DFT results

Crystal & Symmetry & System & Functional & Remark & Result \\
\hline
adatom of molybdenum on the C11b MoSi$_{2}$(112) surface with silicon as the topmost layer & - & top atoms shifted to the lowest form found in the cut's own cell & DFT (r2SCAN) & this method missed its lab check on pure metals' adatoms; a lower path may exist; may depend on the cell's size; uses lower magnetic states in which it wasn't relaxed; this form of the face wouldn't be stable in equilibrium & E$_{m}$ (∥ [11-1]) 1.56 eV; diffusion barrier E$_{m}$ perpendicular to [11-1] 1.66 eV; migration barrier across [11-1] relative to the lowest metastable state on the path 0.83 eV \\
Ni$_{2}$Si & Pnma & Mo diffusing by the vacancy mechanism, on Ni's site, paired with a vacancy of Ni, axes b < a < c & RPBE on r2SCAN geometries & not checked against measurements & E$_{b}$(solute–vacancy), with E$_{b}$ > 0 for attraction 0.12 eV \\
β-Ga$_{2}$O$_{3}$ & - & Bi substitutional on Ga ($\mathrm{Bi_{Ga}}$), charge +1, spin 1/2, on the Ga site with 6 O at a mean 2.00 Å, about Cs symmetry, nucleus: Ga with 6 O at 1.91 to 2.12 Å, 3.16 Å from the atom with the most spin, mean of 2 alike & r2SCAN on HSE06 geometries & the isotropic part lacks core polarization; in a test radical the isotropic part was over 25% off the all-electron value & ⁶⁹Ga isotropic hyperfine coupling -9.06 MHz; b(⁶⁹Ga) (axial hf term, A∥ = a + 2b) 0.31 MHz \\
GaAl$_{3}$P$_{4}$ & P-43m & B substitutional on Al ($\mathrm{B_{Al}}$), an ordered alloy & DFT (r2SCAN) & - & QTAIM charge of the B atom with the defect in the 0 charge state 0.56 e \\